formula; space group; theory; result
Sc10Sn4N3; I4/mmm; r2SCAN; "imaginary dielectric function ε_2 (interband only) at 0.5 eV 28; imaginary dielectric function ε_2 (interband only) at 0.75 eV 15; imaginary dielectric function ε_2 (interband only) at 1 eV 20; imaginary dielectric function ε_2 (interband only) at 1.25 eV 24; imaginary dielectric function ε_2 (interband only) at 1.5 eV 18; imaginary dielectric function ε_2 (interband only) at 2 eV 13"
TiNbMnFe; F-43m; r2SCAN; "imaginary dielectric function ε_2 (interband only) at 3 eV 27; imaginary dielectric function ε_2 (interband only) at 5 eV 16"
LiLuCuAl; F-43m; r2SCAN; "imaginary dielectric function ε_2 (interband only) at 0.5 eV 0.02; imaginary dielectric function ε_2 (interband only) at 0.75 eV 6.4; imaginary dielectric function ε_2 (interband only) at 1 eV 41; imaginary dielectric function ε_2 (interband only) at 1.25 eV 34; imaginary dielectric function ε_2 (interband only) at 1.5 eV 27; imaginary dielectric function ε_2 (interband only) at 2 eV 17"
LaY5Au4; P4/mmm; r2SCAN; "imaginary dielectric function ε_2 (interband only) at 3 eV 6.4; imaginary dielectric function ε_2 (interband only) at 5 eV 5.6"